First-principles data

## ordered In0.75Al0.25Sb [Pm]
r²SCAN results
cell parameter a: 7.499 angstrom
lattice constant b: 4.556 angstrom
lattice parameter c: 7.885 angstrom

## Ga2Al3N5 [Imm2], Sn substituting for Al (site 2 of 2), 1 in 15
r²SCAN results
cell parameter a: 3.147 angstrom
lattice constant b: 15.74 angstrom
lattice parameter c: 4.451 angstrom
mean dopant–neighbour distance over the 4 closest atoms: 2.074 angstrom
relative change in volume per atom: 2.101 %

## KLaIn2Cl6 [R3]
HSE results
cell parameter a: 7.928 angstrom
lattice parameter c: 20.07 angstrom

## K2PtTe2 [C2/m], chlorine-on-tellurium substitution, 1 out of 14
r²SCAN results
cell parameter a: 8.832 angstrom
lattice constant b: 10.25 angstrom
lattice parameter c: 3.999 angstrom
relative change in volume per atom: -1.000 %

## RbK2Cu3As2 [R-3m]
r²SCAN results
cell parameter a: 5.788 angstrom
lattice parameter c: 20.71 angstrom

## Ca2CuO3 (dicalcium cuprate) [Immm], tellurium-on-copper substitution, 1 out of 5
r²SCAN results
cell parameter a: 3.277 angstrom
lattice constant b: 3.846 angstrom
lattice parameter c: 12.26 angstrom
mean dopant–neighbour distance over the 4 closest atoms: 2.100 angstrom
relative change in volume per atom: 3.951 %

## In2Ga2Al3N7 [R3m], silicon-on-aluminum substitution (site 2 of 3), 11.1% Si substitution
r²SCAN results
cell parameter a: 3.223 angstrom
lattice parameter c: 56.38 angstrom
mean dopant–neighbour distance over the 4 closest atoms: 1.810 angstrom
relative change in volume per atom: -0.207 %

## Fe5Pt3 [Cmmm], Ga substituting for Pt (next to 8 Fe and 4 Pt), 1 in 12
r²SCAN results
cell parameter a: 7.268 angstrom
lattice constant b: 7.733 angstrom
lattice parameter c: 3.841 angstrom
mean dopant–neighbour distance over the 12 closest atoms: 2.667 angstrom
relative change in volume per atom: -0.536 %

## HfSi2 [C2/c], In substituting for Si (next to 4 Hf and 4 Si), 1 in 20
r²SCAN results
cell parameter a: 3.685 angstrom
lattice constant b: 14.67 angstrom
lattice parameter c: 3.656 angstrom
mean dopant–neighbour distance over the 8 closest atoms: 2.787 angstrom
relative change in volume per atom: 1.722 %

## AgZnGaS3 [P1]
r²SCAN results
cell parameter a: 3.796 angstrom
lattice constant b: 5.662 angstrom
lattice parameter c: 6.736 angstrom
crystal density: 4.505 g/cc
average nearest-neighbour interatomic distance: 2.317 angstrom
average distance from Ga to its 4 nearest neighbors: 2.298 angstrom

## Y3Sc2InN6 [C2/m]
r²SCAN results
cell parameter a: 10.57 angstrom
lattice constant b: 4.761 angstrom
lattice parameter c: 6.683 angstrom
crystal density: 5.780 g/cc
average nearest-neighbour interatomic distance: 2.296 angstrom
angle β between the conventional lattice vectors a and c: 108.4 °

## BaCa2Al [P21/m]
r²SCAN results
cell parameter a: 5.347 angstrom
lattice constant b: 9.144 angstrom
lattice parameter c: 7.107 angstrom
crystal density: 2.521 g/cc
average nearest-neighbour interatomic distance: 3.322 angstrom
average distance from Al to its 9 nearest neighbors: 3.475 angstrom

## BaPbCa2Te4 [P4/mmm]
HSE results
cell parameter a: 4.679 angstrom
lattice parameter c: 6.616 angstrom
crystal density: 5.360 g/cc
average nearest-neighbour interatomic distance: 3.308 angstrom
average distance from Ba to its 6 nearest neighbors: 3.308 angstrom
average distance from Pb to its 6 nearest neighbors: 3.308 angstrom

## RhAu2Zn3 [P4/mmm]
r²SCAN results
cell parameter a: 3.030 angstrom
lattice parameter c: 9.719 angstrom

## TiNb2Pt [P42/mmc], Hf substituting for Ti, 1 in 8
r²SCAN results
cell parameter a: 5.141 angstrom
lattice parameter c: 5.139 angstrom
mean dopant–neighbour distance over the 14 closest atoms: 3.015 angstrom
relative change in volume per atom: 0.786 %

## HfZr4C4 [I4/m]
r²SCAN results
cell parameter a: 7.447 angstrom
lattice parameter c: 4.695 angstrom

## CuAl7 [Cm], germanium-on-aluminum substitution (next to 8 Al and 4 Cu), 1 out of 42
r²SCAN results
cell parameter a: 5.565 angstrom
lattice constant b: 18.24 angstrom
lattice parameter c: 2.803 angstrom
mean dopant–neighbour distance over the 12 closest atoms: 2.803 angstrom
relative change in volume per atom: 0.164 %

## AlB2-type NbB2 [P6/mmm], Y substituting for Nb, 6.25% Y
r²SCAN results
cell parameter a: 3.111 angstrom
lattice parameter c: 3.354 angstrom
mean dopant–neighbour distance over the 12 closest atoms: 2.496 angstrom
relative change in volume per atom: 1.484 %

## MgRh2 [Fd-3m], In substituting for Mg, 1 in 8
r²SCAN results
cell parameter a: 7.246 angstrom
mean dopant–neighbour distance over the 16 closest atoms: 3.044 angstrom
relative change in volume per atom: 0.367 %

## BeHg3Te4 [P-43m], gallium-on-mercury substitution, 1 out of 12
r²SCAN results
cell parameter a: 6.336 angstrom
mean dopant–neighbour distance over the 4 closest atoms: 2.690 angstrom
relative change in volume per atom: -0.119 %

## Au4In5Sn3 [Cm]
r²SCAN results
cell parameter a: 8.095 angstrom
lattice constant b: 4.683 angstrom
lattice parameter c: 15.58 angstrom

## Y2ZrInO [P4/mmm]
r²SCAN results
cell parameter a: 4.843 angstrom
lattice parameter c: 4.400 angstrom

## CsNaPbF6 [P312]
HSE results
cell parameter a: 5.986 angstrom
lattice parameter c: 6.345 angstrom

## SrYCuS3 [Cmcm], Sc substituting for Y, 1 in 6
r²SCAN results
cell parameter a: 3.916 angstrom
lattice constant b: 13.00 angstrom
lattice parameter c: 10.17 angstrom
mean dopant–neighbour distance over the 6 closest atoms: 2.637 angstrom
relative change in volume per atom: -1.038 %